According to PET-OMat-S (machine-learned potential), CoHf2Sb (No. 11) has a ΔE_f of -0.48 eV/atom.

According to RPA@r²SCAN, Ag2Pt (No. 164) has a ΔE_f of -0.01 eV/atom.